When gaseous MoO2Cl2 (name: dichlorodioxomolybdenum) is calculated with PBE0-D3(BJ)//ωB97X-D3(BJ) (remark: not checked against measurements), the VIE is 11.82 eV, the adiabatic ionization energy is 11.48 eV, the EA_vert is 1.95 eV, the adiabatic electron affinity EA_ad is 2.60 eV and the anion vertical detachment energy is 3.11 eV.
When gaseous AlPhCl2 (name: dichloro(phenyl)aluminium) is calculated with PBE0-D3(BJ)//ωB97X-D3(BJ) (remark: not checked against measurements), the VIE is 9.42 eV, the adiabatic ionization energy is 9.12 eV, the adiabatic electron affinity EA_ad is 1.05 eV and the anion vertical detachment energy is 2.13 eV.
We ran ωB97M-V//ωB97X-D3(BJ) on gaseous PH2(CF3) (name: (trifluoromethyl)phosphine) and found that its VIE is 11.08 eV.
When gaseous SF2Cl (name: chlorodifluorosulfur) is calculated with r2SCAN-D4//ωB97X-D3(BJ) (remark: not checked against measurements), the VIE is 10.18 eV, the EA_vert is 1.99 eV and the anion vertical detachment energy is 3.56 eV.
We ran PBE0-D3(BJ)//ωB97X-D3(BJ) on gaseous Sn(OH)3 (name: trihydroxotin) (remark: not checked against measurements) and found that its VIE is 9.03 eV, its adiabatic ionization energy is 8.07 eV, its EA_vert is 2.11 eV, its adiabatic electron affinity EA_ad is 2.86 eV and its anion vertical detachment energy is 3.42 eV.
When gaseous HfHF3 (name: trifluorohydridohafnium) is calculated with CCSD(T)//ωB97X-D3(BJ) (remark: not checked against measurements), the VIE is 11.99 eV, the adiabatic ionization energy is 11.09 eV, the adiabatic electron affinity EA_ad is 0.23 eV and the anion vertical detachment energy is 1.57 eV.
We ran PBE0-D3(BJ)//ωB97X-D3(BJ) on gaseous Ti(NEtMe) (name: (ethylmethylamido)titanium) (remark: not checked against measurements; a ground state's spin is unsure) and found that its VIE is 5.94 eV, its adiabatic IP (cation undergoes rearrangement) is 5.64 eV, its EA_vert is 0.45 eV and its adiabatic electron affinity EA_ad is 0.55 eV.
We ran B2GP-PLYP-D3(BJ)//ωB97X-D3(BJ) on gaseous EtSH (name: ethanethiol) and found that its VIE is 9.20 eV and its adiabatic ionization energy is 9.12 eV.
We ran CCSD(T)//ωB97X-D3(BJ) on gaseous Mg(OEt) (name: ethoxomagnesium) (remark: not checked against measurements) and found that its VIE is 7.38 eV, its adiabatic ionization energy is 7.29 eV, its EA_vert is 1.15 eV, its adiabatic electron affinity EA_ad is 1.24 eV and its anion vertical detachment energy is 1.30 eV.
When gaseous InCl2(NC4H8) (name: dichloro(pyrrolidino)indium) is calculated with PBE0-D3(BJ)//ωB97X-D3(BJ) (remark: not checked against measurements), the VIE is 8.33 eV, the EA_vert is 0.53 eV, the adiabatic electron affinity EA_ad is 1.85 eV and the anion vertical detachment energy is 2.62 eV.
We ran ωB97M-V//ωB97X-D3(BJ) on gaseous GeMe3(SiH3) (name: trimethyl(silyl)germane) (remark: not checked against measurements) and found that its VIE is 9.43 eV and its adiabatic ionization energy is 8.51 eV.
We ran B2GP-PLYP-D3(BJ)//ωB97X-D3(BJ) on gaseous tBuNH2 (name: tert-butylamine) and found that its VIE is 9.27 eV and its adiabatic ionization energy is 8.51 eV.
When gaseous BrNO (name: nitrosyl bromide) is calculated with ωB97M-V//ωB97X-D3(BJ) (remark: not checked against measurements), the VIE is 10.47 eV, the adiabatic ionization energy is 9.81 eV, the EA_vert is 1.44 eV and the adiabatic electron affinity EA_ad (anion fragments into a weakly bound complex) is 2.40 eV.
When gaseous SnCl3(OMe) (name: trichloro(methoxo)tin) is calculated with r2SCAN-D4//ωB97X-D3(BJ) (remark: not checked against measurements), the VIE is 10.45 eV, the adiabatic ionization energy is 9.74 eV, the EA_vert is 0.98 eV, the adiabatic electron affinity EA_ad is 2.37 eV and the anion vertical detachment energy is 3.40 eV.
When gaseous Se(CF3)2 (name: bis(trifluoromethyl)selenium) is calculated with ωB97M-V//ωB97X-D3(BJ), the VIE is 10.48 eV.
When gaseous Pd(PMe3) (name: (trimethylphosphine)palladium) is calculated with ωB97M-V//ωB97X-D3(BJ) (remark: not checked against measurements), the VIE is 6.78 eV and the adiabatic ionization energy is 6.59 eV.